[DFT (r2SCAN)] amorphous Ga-Zn-O with Ga:Zn = 1:2, O atom (bonded to 1 Ga and 2 Zn at 1.83 to 1.97 Å), quenched, defect-free, sample ID 5 (remark: such values missed their lab check; a learned potential made the glass; the sign means little, as η is near 1): ¹⁷O quadrupole coupling constant (C_Q) = 4.20 MHz, electric field gradient asymmetry parameter = 0.90
[HSE06 on r²SCAN geometries] amorphous In-Ga-O with In:Ga = 3:1, O atom (bonded to 1 In and 1 Ga at 1.80 to 2.07 Å), quenched, defect-free, sample ID 8 (remark: such values missed their lab check; a learned potential made the glass): ¹⁷O quadrupole coupling constant (C_Q) = -6.10 MHz
[DFT (r2SCAN)] amorphous In-Ga-O with In:Ga = 1:2, O atom (neighbours In at 2.05 Å (which has 6 O), In at 2.19 Å (5 O), In at 2.21 Å (6 O); 3.93 Å from the defect) at an O vacancy holding one H (charge -1; as H on metal; the missing O was bonded to 1 In and 2 Ga; nearest metals Ga at 1.7 Å, Ga at 1.9 Å, In at 2.2 Å, In at 3.2 Å and Ga at 3.5 Å) (remark: such values missed their lab check; a learned potential made the glass; the structure isn't a minimum in HSE06; metals trap two of the electrons, and in HSE06 such forms are almost never as stable as charge +1): ¹⁷O quadrupole coupling constant (C_Q) = 6.05 MHz, electric field gradient asymmetry parameter = 0.36
[HSE06 on r²SCAN geometries] amorphous In-Zn-O with In:Zn = 5:1, O atom (bonded to 4 In at 2.13 to 2.40 Å) (the lower in coupling of 2 such), quenched, defect-free, sample ID 5 (remark: such values missed their lab check; a learned potential made the glass): ¹⁷O quadrupole coupling constant (C_Q) = 2.26 MHz
[HSE06 on r²SCAN geometries] non-crystalline In–Ga–Zn oxide with [In]:[Ga]:[Zn] = 1:1:2, O atom (bonded to 2 Ga and 1 Zn; 3.18 Å from the defect) at an O vacancy holding one H (charge +1; as H on metal; the missing O was bonded to 2 Ga and 1 Zn; nearest metals Ga at 1.7 Å, Zn at 2.1 Å, Ga at 2.4 Å, Zn at 3.5 Å and Zn at 3.6 Å) (remark: such values missed their lab check; a learned potential made the glass): ¹⁷O quadrupole coupling constant (C_Q) = 5.65 MHz
[HSE06 on r²SCAN geometries] amorphous In-Ga-O with In:Ga = 1:5, O atom (bonded to 1 In and 2 Ga; 2.93 Å from the defect) at an O vacancy holding one H (charge +1; as H on metal; the missing O was bonded to 1 In and 2 Ga; nearest metals Ga at 1.9 Å, Ga at 2.1 Å, In at 2.2 Å, Ga at 3.6 Å and Ga at 3.6 Å) (remark: such values missed their lab check; a learned potential made the glass): ¹⁷O quadrupole coupling constant (C_Q) = 5.03 MHz
[HSE06 on r²SCAN geometries] amorphous In-Zn-O with In:Zn = 2:1, O atom (bonded to 3 In and 1 Zn at 2.04 to 2.21 Å), quenched, defect-free, sample ID 8 (remark: such values missed their lab check; a learned potential made the glass): ¹⁷O quadrupole coupling constant (C_Q) = -2.53 MHz
[LAK on r²SCAN geometries] amorphous In-Ga-Zn oxide (In:Ga:Zn = 10:1:1), O atom (bonded to 3 In and 1 Ga; 3.63 Å from the defect) at interstitial H (charge -1; as a hydroxyl; nearest metals In at 2.5 Å, In at 2.6 Å, In at 2.7 Å, In at 2.7 Å and In at 3.0 Å) (remark: such values missed their lab check; a learned potential made the glass; it may ionize in a larger cell; metals trap two of the electrons, and in HSE06 such forms are almost never as stable as charge +1; includes a lasting rearrangement of the glass): ¹⁷O quadrupole coupling constant (C_Q) = -2.43 MHz